DFT results

Formula	Symmetry	Functional	Remark	Result
Hf2GeSiO8	C2/m	r²SCAN+rVV10	-	hole mass (harmonic mean over directions) 1.749 m_e
cubic AgNa₃I₃Br	Pm3̄m, #221	r²SCAN	doubtful	hole mass (harmonic mean over directions) 0.490 m_e
tetragonal SrGeN₂	I4̄2d, #122	GGA-PBEsol	-	hole mass (harmonic mean over directions) 0.866 m_e; shear modulus (Hill average) 58.43 GPa; Young's modulus (Hill average) 150.2 GPa; elastic constant C11 271.3 GPa; elastic constant C12 74.55 GPa
NaAlTe2	P-4m2	mTASK	doubtful	hole mass (harmonic mean over directions) 1.038 m_e